crystal; symmetry; case; theory; result
BeSiN2; #166; -; r2SCAN; formation energy -0.84 eV/atom
KAg3Te2; #12; -; r²SCAN+rVV10; "density 6.32 g/cm³; energy above competing phases -4 meV/atom; cohesive energy 3.01 eV/atom"
NiSi2O5; #60; -; r²SCAN+U; magnetic moment 0.00 μB/atom
Tc2SBr2Cl4; C2/m; (301) surface; r²SCAN+rVV10; surface energy 0.14 J/m2